Computed values

1. F-covered GaN(0001) having three F atoms for each four uppermost Ga, at an adsorbed HF coverage of 3.8 nm⁻², reaction HF(g) → HF(surface, split or whole), A = 1.05 nm² per surface cell: rev-vdW-DF2//r2SCAN+rVV10 (remark: not checked against measurements; a rebuilt layer, which a real surface needn't reach; the polar slab has an unscreened field) mean energy of reaction for building up this coverage from zero -1.39 eV, avg. reaction energy, initial coverage 1.9 nm⁻², final coverage as stated -1.38 eV
2. I-adsorbed TiN(100) (θ = 8.4 I/nm², initially adsorbate-free surface), reaction 1/2 I2(g) → I(surface), A = 0.71 nm² per surface cell: RPBE//r2SCAN+rVV10 (remark: not checked against measurements) mean energy of reaction for building up this coverage from zero -0.58 eV, avg. reaction energy, initial coverage 5.6 nm⁻², final coverage as stated 0.42 eV
3. O-covered Rh(111) at a coverage of 1.3 O atoms/nm², starting from the clean surface, reaction H2O(g) → O(surface) + H2(g), A = 0.75 nm² per surface cell: r2SCAN+rVV10 (remark: this method missed its lab check; its electronic state is in doubt; r2SCAN+rVV10's magnetism here may be an artefact) mean energy of reaction for building up this coverage from zero 0.21 eV
4. H-covered Au(100) at a coverage of 0.7 H atoms/nm², starting from the clean surface, reaction 1/2 H2(g) → H(surface), A = 1.34 nm² per surface cell: r2SCAN+rVV10 (remark: this method missed its lab check) mean energy of reaction for building up this coverage from zero 0.02 eV
5. initially bare 4H-SiC(11-20), after adsorbing 1.9 I per nm², reaction I(g) → I(surface), 1.07 nm² cell: rev-vdW-DF2//r2SCAN+rVV10 (remark: r2SCAN+rVV10 missed its lab check on metals) mean energy of reaction for building up this coverage from zero -2.61 eV
6. F-covered W(100) at a coverage of 15.0 F atoms/nm², starting from the clean surface, reaction 1/2 F2(g) → F(surface), A = 0.80 nm² per surface cell: r2SCAN+rVV10 (remark: this method missed its lab check; r2SCAN+rVV10's magnetism here may be an artefact) mean energy of reaction for building up this coverage from zero -4.49 eV, avg. reaction energy, initial coverage 10.0 nm⁻², final coverage as stated -3.95 eV
7. rearranged form of fluorinated α-Al2O3(1-102), with terminal F and bridging F, after replacing 0.8 O per nm² by 2 F each, reaction O(surface) + 2 HF(g) → 2 F(surface) + H2O(g), A = 1.22 nm² per surface cell: RPBE//r2SCAN+rVV10 (remark: not checked against measurements; a rebuilt layer, which a real surface needn't reach) mean energy of reaction for building up this coverage from zero -0.66 eV
8. Si(110) with top-site H termination (one H per top Si atom) and 0.8 I per nm² substituted for H, reaction H(surface) + 1/2 I2(g) → I(surface) + 1/2 H2(g), A = 1.25 nm² per surface cell: RPBE//r2SCAN+rVV10 (remark: r2SCAN+rVV10 missed its lab check on metals) mean energy of reaction for building up this coverage from zero -0.55 eV
9. rearranged bare-surface C54-TiSi2(001) with 0.6 Br atoms per nm² adsorbed, reaction HBr(g) → Br(surface) + 1/2 H2(g), A = 1.57 nm² per surface cell: RPBE//r2SCAN+rVV10 (remark: not checked against measurements; a rebuilt layer, which a real surface needn't reach) mean energy of reaction for building up this coverage from zero -1.17 eV
10. GeO2(110) (rutile, initially clean) following 1:2 O-to-Cl exchange of 2.8 O/nm², reaction O(surface) + 2 HCl(g) → 2 Cl(surface) + H2O(g), A = 1.07 nm² per surface cell: r2SCAN+rVV10 (remark: not checked against measurements; sensitive to the slab's thickness) mean energy of reaction for building up this coverage from zero -1.13 eV, avg. reaction energy, initial coverage 1.9 nm⁻², final coverage as stated -0.88 eV
11. H-capped Ge(100)-(2×1) dimer surface, one H per dimer atom, after Br substitution of 3.1 H per square nanometre, reaction H(surface) + 1/2 Br2(g) → Br(surface) + 1/2 H2(g), A = 1.28 nm² per surface cell: r2SCAN+rVV10 (remark: this method missed its lab check on metals) mean energy of reaction for building up this coverage from zero -1.39 eV